Crystal & Symmetry & Theory & Remark & Energy of mixing from FrNaTe and FrNaSe in the P4/nmm structure [meV/atom] \\
\hline
tetragonal Fr₄Na₄Te₃Se & I4mm, no. 107 & r²SCAN+D4 & doubtful: it includes the strain energy of another functional's geometry & 7.448 \\
orthorhombic Fr₂Na₂TeSe & Imma, no. 74 & r²SCAN+D4 & doubtful: it includes the strain energy of another functional's geometry & 10.99 \\